The recoil ejection of HfF5 from the surface of clean amorphous HfO₂ after replacing O with 2 F at 7.5 nm⁻² (recoil of 16.5 eV along the outward normal given to the entire HfF₅ group with the ligands it shares with neighbours, 2 Hf–F and 4 F–Hf surface bonds, Hf 1.82 Å beneath the top atom, cell area 1.19 nm², 0 K, one trajectory) was studied in r²SCAN molecular dynamics (remark: may be off, as the trajectory didn't conserve energy well; a learned potential made the glass), where its rise of the HfF5 (at 15.78 fs) equals 0.52 Å, its rise of the HfF5 (at 31.91 fs) equals 1.01 Å, its rise of the HfF5 (at 50.57 fs) equals 1.51 Å, its rise of the HfF5 (at 73.06 fs) equals 2.05 Å, its rise of the HfF5 (at 95.57 fs) equals 2.55 Å and its rise of the HfF5 (at 118.37 fs) equals 3.02 Å.